Simulation summary

Crystal; Space group; System; Theory; Incompressibility [GPa]
tetragonal RhCoFe2N; P4/mmm, no. 123; SL with (m, n) = (1, 1); SevenNet-0 (machine-learned potential); 170